| compound | symmetry | case | method | remark | result |
|---|---|---|---|---|---|
| orthorhombic ordered Mg0.5Zn0.5Se | Cmmm, no. 65 | - | MGGAC | - | mean electron effective mass 0.23 m_e |
| monoclinic TaW2Mo3C3 | Cm, no. 8 | neutral Mo monovacancy (site 2 of 3), simulation box of 27 atoms | GGA-PBEsol | - | density of states within about 0.4 eV of the Fermi level 0.434 states/eV per atom |
| tetragonal RuCoCu2 | P4/mmm, no. 123 | Pd on the Ru site, 1 of 9 replaced | HSE03 | doubtful | net spin moment of the cell 30 μB |
| (11-20) hexagonal BaCu2Si surface | P63/mmc, no. 194 | 10.3 Å thick | SG4 | - | work function 2.8 eV |
| monoclinic NbSn3S8 | C2/m, no. 12 | nanosheet, 2 monolayers | HSE06+D3(BJ) | doubtful: the cells may differ in a second way, such as a distortion that only some of them made, so their differences needn't come from the stated change | work function 5.8 eV |
| monoclinic ordered PbS0.6Se0.4 | C2/m, no. 12 | - | LDA | doubtful: the gap is so narrow that the bands may be inverted | mean electron effective mass 0.12 m_e |
| Ti2TaSn | P42/mmc | neutral Ta-on-Sn antisite, 32-atom cell | HSE | - | density of states within about 0.4 eV of the Fermi level 0.938 states/eV per atom |
| orthorhombic Sc5PS4 | Immm, no. 71 | - | GGA-PBEsol | - | density of states within about 0.4 eV of the Fermi level 0.460 states/eV per atom |
| (1 1 0) tetragonal V3Cr5 surface | P4/mmm, no. 123 | 10.1 Å thick | r²SCAN+rVV10 | - | surface energy 3.6 J/m2 |
| triclinic Na2Ba2UO2S4 | P-1, no. 2 | - | HSE | - | calculated widest gap near the Fermi level 2.592 eV; calculated gap between filled and empty levels 2.592 eV |
| monoclinic Ba4As2ClI | P2/m, no. 10 | Br on the Cl site, 1 of 4 replaced | GAM | - | calculated widest gap near the Fermi level 1.155 eV; calculated gap between filled and empty levels 1.155 eV |
| monoclinic rubidium tetrabromoaurate(III) | P21/c, no. 14 | (0 0 1) face, 4.4 Å thick | HSE | - | mean distance to the nearest neighbour 2.635 Å; distance between the film's outermost nuclei 2.946 Å; shortest distance between two atoms 2.438 Å |